Simulation summary

| Formula | Symmetry | Case | Theory | Calculated band-gap energy [eV] |
|---|---|---|---|---|
| NbAuIn2 | No. 123 | using the NbCuIn2 cell parameters | HSE06 hybrid DFT | 0.00 |
| BaCuBiSe3 | P21/m | - | HSEsol | 1.49 |